* ordered AlSb0.75As0.25 (space group P-43m), substitutional K impurity at the Al site (K_Al), chemically ordered alloy: HSE06 d_min(K–As), q = -2 2.94 Å, off-center distance of the K dopant, charge state -2 0.89 Å